Calculated properties

The reaction O-[C5H5N]* + MoO2Cl2 → O-MoOCl2(O[C5H5N])* at a full inhibitor layer of pyridine (bound by pyridine → C5H4N* + H*; 2.0 per nm²), less one molecule per cell, on amorphous MoO<sub>3</sub> with an OH density of 4.1 nm⁻², as a model of native Mo oxide (1.46 nm² supercell) was studied in rev-vdW-DF2//r²SCAN+rVV10 (remark: not checked against measurements; one patch of a glass that a learned potential made), where its reaction energy from the separated reactants to the adsorbed products equals 0.26 eV. Within transition-state theory on optB88-vdW//r²SCAN+rVV10, the reaction Hf(NMe2)4 → Hf(NMe2)3* + NMe2* (Hf(NMe2)4 = tetrakis(dimethylamido)hafnium) at a full inhibitor layer of 1,3-diisopropylimidazol-2-ylidene (bound by IiPr → C9H15N2* + ½ H2; 1.9 per nm²) on bare Ru(0001) (1.57 nm² cell, gas at 10 Pa) (remark: not checked against measurements; from a constrained structure, not a true saddle; the final products' energy is unknown; with estimated vibrations) is found to have a lg(r<sub>net</sub> / s⁻¹) per site, competing pathways excluded, T = 150 °C of -55.9, a lg(r<sub>net</sub> / s⁻¹) per site, competing pathways excluded, T = 250 °C of -46.5 and a lg(r<sub>net</sub> / s⁻¹) per site, competing pathways excluded, T = 350 °C of -40.1. Within transition-state theory on r²SCAN+rVV10, the reaction C8H10N* + H2O → PhNMe2 + OH* at a full inhibitor layer of N,N-dimethylaniline (bound by PhNMe2 → C8H10N* + ½ H2; 2.0 per nm²) on bare (110) face of tungsten (1.48 nm² supercell, gas pressure 10 Pa) (remark: this method missed its lab check on layers' densities and losses; a higher saddle may lie on the way; a lower path may exist) is found to have an Arrhenius activation energy E<sub>a</sub> with the adsorbed state as initial state, T = 250 °C of 1.24 eV, a log₁₀ of the Arrhenius prefactor for the surface reaction starting from the adsorbed state, in s⁻¹, at 250 °C of 9.9, a log k (base 10, k in s⁻¹) for the surface reaction from the adsorbed state at 250 °C of -2.0, a log10(k_−1/s⁻¹) for the reverse step at 250 °C of 2.0 and a log10 of the probability of reaction per gas-surface collision at 250 °C of -14.9. AlCl3 adsorbed on bare Mo(110) (1.12 nm² cell) was studied in transition-state theory on r²SCAN+rVV10, where its activation energy for molecular desorption from the Arrhenius equation at 250 °C equals 2.79 eV, its log10(A<sub>des</sub> / s⁻¹) for molecular desorption at 250 °C equals 16.3, its base-10 logarithm of the rate constant for desorption of the intact molecule in s⁻¹ at 150 °C equals -16.9, its base-10 logarithm of the rate constant for desorption of the intact molecule in s⁻¹ at 250 °C equals -10.5, its base-10 logarithm of the rate constant for desorption of the intact molecule in s⁻¹ at 350 °C equals -6.3 and its base-10 logarithm of the rate constant for desorption of the intact molecule in s⁻¹ at 450 °C equals -3.2. Within transition-state theory on rev-vdW-DF2//r²SCAN+rVV10, HfCl4 adsorbed on a full inhibitor layer of octylphosphonic acid (bound by OctPO3H2 + OH* → PC8H18O3* + H2O; 4.1 per nm²), less one molecule per cell, on amorphous SiO2 with 4.1 OH per nm² (1.45 nm² cell, gas at 10 Pa) (remark: not checked against measurements; it binds more strongly between the inhibitors; one patch of a glass that a learned potential made; rates may be too high at low temperature; the reference layer relaxed to a lower form; the slab has a lower form; with estimated vibrations) is found to have a log10 of the equilibrium fractional coverage by the intact molecule at 250 °C, ignoring reactions of -8.1. Within r²SCAN+rVV10, the reaction [C4H9S]* + Ru(dmpd)2 → dmpd* + [C4H9S]Ru(dmpd) (Ru(dmpd)2 = bis(2,4-dimethylpentadienyl)ruthenium) at a full inhibitor layer of butanethiol (bound by BuSH → C4H9S* + ½ H2; 6.1 per nm²), less one molecule per cell, on bare Cu(111) (1.48 nm² cell) (remark: not checked against measurements; an inhibitor lifts off the surface, over an unknown barrier; from a constrained structure, not a true saddle) is found to have a transition-state energy referenced to the reactants at infinite separation of 4.28 eV and an activation barrier relative to the adsorbed state of 4.91 eV. Within transition-state theory on HSE06-D3(BJ)//r²SCAN+rVV10, bis(ethylcyclopentadienyl)ruthenium adsorbed on a full inhibitor layer of aniline (bound by aniline → aniline*; 3.3 per nm²), less one molecule per cell, on a-HfO<sub>2</sub> (F coverage: 6.7 nm⁻²) (1.19 nm² supercell) (remark: not checked against measurements; one patch of a glass that a learned potential made; the slab has a lower form; with estimated vibrations) is found to have an activation energy for molecular desorption from the Arrhenius equation at 250 °C of 1.11 eV, a base-10 logarithm of the rate constant for desorption of the intact molecule in s⁻¹ at 150 °C of 4.9, a base-10 logarithm of the rate constant for desorption of the intact molecule in s⁻¹ at 250 °C of 7.5 and a base-10 logarithm of the rate constant for desorption of the intact molecule in s⁻¹ at 350 °C of 9.2. The reaction RuO4 → RuO3* + O* at a full inhibitor layer of CF3COOH (bound by CF3COOH → C2O2F3* + ½ H2; 5.6 per nm²) on TiN (100), bare (1.78 nm² supercell, gas pressure 10 Pa) was studied in transition-state theory on r²SCAN+rVV10 (remark: not checked against measurements; from a constrained structure, not a true saddle; its electronic state is in doubt; other bonds change too; the inhibitors move aside, over an unknown barrier; the top is only an upper limit; the top may be a constrained point on the way into the layer; with estimated vibrations), where its log₁₀ of the Arrhenius prefactor for the surface reaction starting from the adsorbed state, in s⁻¹, at 250 °C equals 10.8, its log k (base 10, k in s⁻¹) for the surface reaction from the adsorbed state at 250 °C equals -2.3 and its lg(r<sub>f</sub> / s⁻¹) per site, reverse reaction excluded, T = 250 °C equals -11.7. Methoxo(methyl)bis(methylcyclopentadienyl)hafnium adsorbed on a-Al<sub>2</sub>O<sub>3</sub> (F coverage: 7.2 nm⁻²) (2.22 nm² supercell, gas pressure 10 Pa) was studied in transition-state theory on ωB97M-V//r²SCAN+rVV10 (remark: not checked against measurements; one patch of a glass that a learned potential made; the slab has a lower form), where its log10 of the equilibrium fractional coverage by the intact molecule at 250 °C, ignoring reactions equals 0.0.